Calculated properties

## Si diffusion along the Σ11 (332)[1-10] symmetric tilt grain boundary in bcc Mo
RPBE results
remark: the same calculation in r2SCAN missed its lab check
segregation energy relative to the most stable site in bulk Mo (negative = favourable): -0.57 eV